Computed values

PET-MAD-S 1.6 (machine-learned potential) gives Tl2CdSe2 (space group Pbam) a maximum zone-centre vibrational frequency of the computational cell of 266.6 cm-1.
rev-vdW-DF2 gives neutral antisite Ca on the Sr sublattice (Ca_Sr) in SrCa2LaIr (space group P4/mmm) (30-atom supercell, elemental reference states) (remark: doubtful: it includes the strain energy of another functional's geometry) a defect formation energy of 0.1 eV.
HSE06 gives Ag4HgGe2S7 (space group Cc) a computed largest energy gap near the Fermi level of 1.634 eV and a computed gap between the highest occupied and lowest unoccupied levels of 1.634 eV.
PBEsol predicts that LaCo2SiP (space group I4mm) has an average DOS within approximately ±0.2 eV of the Fermi level of 0.684 states/eV per atom, a spin polarisation in the vicinity of the Fermi level of 28.15 %, a G_H of 76.90 GPa, a Young's modulus (Voigt–Reuss–Hill average) of 192.3 GPa, an elastic stiffness constant C11 of 250.7 GPa and an elastic stiffness constant C12 of 64.52 GPa.
HSE06 predicts that a neutral Nb-on-Mo antisite in Nb2MoSi2 (space group P4/mbm) (30-atom cell) has an average DOS within approximately ±0.4 eV of the Fermi level of 0.460 states/eV per atom.
PBEsol gives the (1 1 0) facet of HfNbMn2 (space group P4/mmm) (4.3 Å thick film) an average DOS within approximately ±0.2 eV of the Fermi level of 1.355 states/eV per atom, a spin polarisation in the vicinity of the Fermi level of -39.71 % and a largest atomic spin magnetic moment of 1.734 μ_B.
r²SCAN gives substitutional Fe on the Mn site (Fe_Mn) in Cd2MnHgTe4 (space group Pmm2) (site fraction 1/4) a cell parameter a of 4.598 Å, a b-axis lattice constant of 9.177 Å, a lattice parameter c of 6.463 Å, a doped-site bond distance d_avg, averaged over the 4 nearest neighbours of 2.664 Å and a ΔV/V (per-atom volumes) of -0.641 %.
MS1 predicts that a 2D sheet of MoSSe (space group R3m) (1-layer) has a directionally averaged hole effective mass (harmonic mean) of 0.590 m_e.